Compound, Space group, System, Theory, Remark, Result
Y2Ir4NiGa3, "C222, No. 21", -, HSE06 hybrid DFT, -, density of states within about 0.4 eV of the Fermi level 0.425 states/eV per atom
YGa2ScN4, "Pmm2, No. 25", -, r2SCAN meta-GGA, -, calculated band gap 1.59 eV
MnGeS4, "C2/m, No. 12", -, DFT-LDA, -, magnetic moment 0.47 μB per atom
MnAu8Cu2, -, "(110)-oriented film, slab thickness of about 8 Å, indexed in the ordered cell, Au atoms nearest the surface replaced with Hg", BEEF-vdW, -, work function 4.77 eV
MgAg3ZnGa, "P21/m, No. 11", -, HSE06 hybrid DFT, -, calculated band gap 0.00 eV
InAl3P3As, Pmm2, "neutral Al vacancy (site 3 of 3), 32-atom cell", HSE06 hybrid DFT, "doubtful: the moment doesn't fit the electron count, so bands are partly filled on this k-mesh", calculated widest gap near the Fermi level 1.058 eV; calculated gap between filled and empty levels 0.000 eV; net spin moment of the cell 2 μB; largest spin moment on one atom 0.432 μB
SrAg2SnS3Se, P1, "neutral Ag vacancy (site 2 of 2), 32-atom cell", r2SCAN meta-GGA, -, mean outward shift of the defect site's first shell of neighbours 0.030 Å; largest shift of a host atom 0.368 Å
VSe2H, "R3m, No. 160", "2D sheet, number of layers: 1", r²SCAN+D3(BJ), -, electron affinity 4.35 eV
DyIr2Si2(100) surface, "I4/mmm, No. 139", 8.1 Å thick film, DFT (PBEsol), doubtful, density of states within about 0.2 eV of the Fermi level 1.977 states/eV per atom
LaY3Zn3Ga, "R3m, No. 160", -, PET-OMat-S (machine-learned potential), -, volume 23.9 Å³ per atom
anti-B-sesquioxide-type Mg3N2, "C2/m, No. 12", "neutral N vacancy (site 2 of 3), 45-site supercell, μ_Mg at the Mg-rich limit", DFT (PBEsol), doubtful, formation energy 1.93 eV
Ba4PdAg3, "Pmm2, No. 25", -, HSE06 hybrid DFT, -, density of states within about 0.4 eV of the Fermi level 0.595 states/eV per atom
ordered In0.25Ga0.5Al0.25P(11-20) surface, "P3m1, No. 156", 5.9 Å thick film, HISS, -, ionization energy 6.36 eV
Ag2HgSiS3Se, "Cm, No. 8", "Si-site In, site fraction 1/4", r2SCAN meta-GGA, -, lattice constant a 8.132 Å; lattice constant b 7.912 Å; lattice constant c 7.134 Å; mean distance from the doped site to its 4 nearest neighbours 2.493 Å; change in volume per atom 2.271 %
1T-TiTe2, -, "Ti-site Nb, site fraction 1/9", DFT-LDA, -, density of states within about 0.4 eV of the Fermi level 0.567 states/eV per atom
Ca2IrPtSn4, "Amm2, No. 38", -, DFT (PBEsol), -, calculated band gap 0.00 eV